First-principles data

compound & system & theory & length of the new O-H bond in the product [Å] \\
\hline
single-silanol-terminated (101) surface of α-cristobalite SiO2 with a hydroxyl density of 4.9 nm⁻² & etch step (*O)SiF(CH3)2 + H2O(g) → *OH + SiF(CH3)2(OH)(g) (H2O breaking the last Si-O back bond), simulation box with 1.63 nm² in-plane area & r2SCAN+rVV10 & 0.97 \\